DFT results

* Zr3TiS8 [R-3m], sheet, 1 layer: rVV10 electron affinity 5.71 eV
* HfTiSSe<sub>3</sub> [Pm], freestanding sheet, 2-layer: LDA work function 5.67 eV